Calculated properties

C26H16Te2 [P2/c]; r²SCAN+D3(BJ); V/N 11.4 Å³/atom
Re5Ga [Cmmm]; DFT-PBEsol; ΔEf 0.17 eV/atom
VMoB₃ [No. 38], Amm2 chemical order, 56% hetero-pairs; DFT-PBEsol; electronic DOS in a window of about ±0.4 eV centered on the Fermi energy 0.391 states/eV per atom; total-energy difference E − E(ordered C2/m) -5.636 meV per atom
MoMnAs [No. 129], uniaxial strain ε = +3% along [100]; DFT-r2SCAN; net magnetization 0.00 μB/atom
Nb₄Ni₃ [No. 191]; PET-OMat-S (machine-learned potential); lowest zone-center optical phonon frequency (negative if imaginary) 98.77 cm^-1
Hf4ZrS9Te [P3m1], -1% biaxial strain in the (0001) plane; rev-vdW-DF2; V/N 22.6 Å³/atom
GaAl₅P₄Sb₂ [No. 8]; PET-OMAD-S+D3(BJ) (machine-learned potential); lowest zone-center optical phonon frequency (negative if imaginary) 44.14 cm^-1
RbIrSbO6 [P312]; MACE-MPA-0 (machine-learned potential); V/N 18.2 Å³/atom
U₂IrC₂ [No. 139]; DFT-r2SCAN; electronic DOS in a window of about ±0.2 eV centered on the Fermi energy 0.766 states/eV per atom; spin polarization around the Fermi energy 66.99 %; maximum local spin moment 1.151 μB
A-type promethium oxide; DFT-HSE06 (remark: 4f levels left out); calculated lowest direct bandgap 5.762 eV
Ta₅NbMo₆ [No. 71], -4.5% (100) biaxial strain; DFT-r2SCAN; distance from molybdenum to the furthest atom in its first coordination sphere 2.846 Å; εzz (z normal to the (100) plane) 4.941 %
MnPtSe₃S [No. 6], ++− spin pattern; r²SCAN+rVV10; electronic DOS in a window of about ±0.4 eV centered on the Fermi energy 0.214 states/eV per atom; spin polarization around the Fermi energy 19.31 %; maximum local spin moment 3.324 μB; energy relative to the ferromagnetically initialized state 6.080 meV per Mn atom
SnMoS₄, two-dimensional structure; DFT-HSE06 (remark: doubtful: it includes the strain energy of another functional's geometry); ΔEf -0.30 eV/atom
MnAlSbS [R3m]; DFT (LDA) (remark: not the ground state); net magnetization 1.24 μB/atom
CaAg₆Sb₂ [No. 123]; DFT-HSE06 (remark: doubtful); transverse elastic wave velocity in the polycrystal 1.442 km s⁻¹; elastic Debye temperature θD 172.9 K
LaScAl₂O₆ [No. 164]; DFT-HSE06; calculated energy gap 5.22 eV
K₂VBr₆ [No. 225], non-spin-polarized; DFT-PBEsol; electronic DOS in a window of about ±0.4 eV centered on the Fermi energy 0.804 states/eV per atom; energy relative to the ferromagnetically initialized configuration 213.1 meV per V atom
Mg₄CoCu₃ [No. 123]; DFT-HSE06; lowest zone-center optical phonon frequency (negative if imaginary) 63.17 cm^-1
Ga₂AlSb₂As [No. 20]; DFT (LDA); calculated lowest direct bandgap 0.246 eV
YPd₅Te [No. 123]; DFT-r2SCAN; V/N 18.4 Å³/atom
SrAu2ZnSn [C2]; DFT-r2SCAN; V/N 23.3 Å³/atom
YMnC [No. 131]; PET-OMat-S (machine-learned potential) (remark: not the ground state); polycrystalline shear modulus in the Voigt-Reuss-Hill approximation 52.37 GPa; Young's modulus E in the Hill approximation 134.1 GPa; elastic stiffness c11 212.5 GPa; elastic stiffness c12 57.56 GPa; elastic stiffness c13 64.59 GPa; elastic stiffness c33 133.9 GPa
α-krypton difluoride, external pressure of 1.5 GPa; r²SCAN+D3(BJ); V/N 16.6 Å³/atom
MoCrW [No. 115]; PET-OMat-S (machine-learned potential); lowest zone-center optical phonon frequency (negative if imaginary) 65.68 cm^-1
Ti₂Ru₂CoCuAl₂ [No. 115]; PET-OMat-S (machine-learned potential); polycrystalline shear modulus in the Voigt-Reuss-Hill approximation 80.54 GPa; Young's modulus E in the Hill approximation 210.3 GPa; elastic stiffness c11 299.8 GPa; elastic stiffness c12 95.75 GPa; elastic stiffness c13 145.9 GPa; elastic stiffness c33 249.2 GPa
CaCrF5 [Immm]; SCAN+rVV10; net magnetization 0.00 μB/atom
Mo₃InO₉ [No. 183], uniaxial strain ε = +1.2% along [0001]; vdW-DF-cx; electronic DOS in a window of about ±0.4 eV centered on the Fermi energy 0.327 states/eV per atom; spin polarization around the Fermi energy 8.07 %; maximum local spin moment 0.119 μB
ScAuSn [No. 187]; PET-MAD-S 1.6 (machine-learned potential); lowest zone-center optical phonon frequency (negative if imaginary) 35.32 cm^-1
RbCdInI4Br2 [C2], +0.75% biaxial strain in the (001) plane; DFT-HSE06; calculated energy gap 2.95 eV
CsInCdCl₆ [No. 149]; DFT-PBEsol (remark: without LO-TO splitting); top zone-centre optical mode 262 cm^-1
PdAg [No. 11]; HISS; V/N 16.3 Å³/atom
BaCaAl2O5 [Cm]; sX-LDA; calculated energy gap 4.16 eV